First-principles data

| crystal | symmetry | functional | remark | result | measured |
|---|---|---|---|---|---|
| MgZnSe2 | P3m1 | DFT (r2SCAN) | elastically unstable | density 4.57 g cm⁻³ | - |
| YSe2 | Immm | r2SCAN+rVV10 | - | density 5.39 g cm⁻³ | - |
| MgHf2Zr6 | P-6m2 | DFT (r2SCAN) | - | density 7.34 g cm⁻³ | - |
| CaAu2Zn2 | P4/nmm | DFT (r2SCAN) | - | density 9.38 g cm⁻³ | - |
| SrIn2As2O7 | R32 | DFT (r2SCAN) | - | density 4.26 g cm⁻³ | - |
| As3Se4 | C2/m | r2SCAN+rVV10 | elastically unstable | density 5.54 g cm⁻³ | - |
| Fe3CrSb2(PO4)6 | R3 | r2SCAN+U | - | density 3.65 g cm⁻³ | - |
| Ca3La4Co2 | C2/m | DFT (r2SCAN) | - | density 4.09 g cm⁻³ | - |
| Y4Au3Zn | Pmm2 | DFT (r2SCAN) | elastically unstable | density 8.86 g cm⁻³ | - |
| BaAg3F6 | Cmmm | DFT (r2SCAN) | - | density 5.27 g cm⁻³ | - |
| NiRhTe6 | R-3 | DFT (r2SCAN) | - | density 7.84 g cm⁻³ | - |
| SrCu2Ga2 | P4/nmm | DFT (r2SCAN) | - | density 6.27 g cm⁻³; bulk modulus (K) 69.8 GPa | - |
| Ba2Pd3PtSb4 | P-4m2 | DFT (r2SCAN) | - | density 8.64 g cm⁻³ | - |
| Ce4Si3S12 | R3c | DFT (r2SCAN) | - | density 3.97 g cm⁻³ | density 4.028 g/cm³ (trigonal, X-ray density) |
| YAuSnSeS2 | Cmcm | r2SCAN+rVV10 | - | density 6.11 g cm⁻³ | - |
| CaBiBS4 | C2/m | r2SCAN+rVV10 | elastically unstable | density 3.99 g cm⁻³ | - |
| MgHfTa | Cmme | DFT (r2SCAN) | - | density 10.3 g cm⁻³ | - |
| SnS | Cmcm | r2SCAN+rVV10 | elastically unstable | density 4.17 g cm⁻³ | SnS (orthorhombic, Pnma): density 5.2 g/cm³ |
| BaYb2Si3O10 | P21/m | DFT (r2SCAN) | - | density 5.69 g cm⁻³ | - |
| La2Pt4Zn3Ge | P-4m2 | DFT (r2SCAN) | elastically unstable | density 11.3 g cm⁻³ | - |
| SrAu5Si2 | Immm | DFT (r2SCAN) | - | density 11.9 g cm⁻³ | - |
| cubic Sm2O3 | - | DFT (r2SCAN) | 4f levels left out | density 7.09 g cm⁻³ | density 7.255 g/cm³ (cubic) |
| Ni7P4 | P-6m2 | DFT (r2SCAN) | - | density 7.12 g cm⁻³ | - |
| Co-1212 (Sr2YCu2CoO7) | - | r2SCAN+U | - | density 5.59 g cm⁻³ | - |